DFT results

With r2SCAN meta-GGA, we obtain for K2LiI2Br (Immm, No. 71) a formation energy of -1.8 eV per atom.
With r2SCAN meta-GGA, we obtain for Zn2SnSiN4 (Pm, No. 6) a volume of 12 Å³ per atom.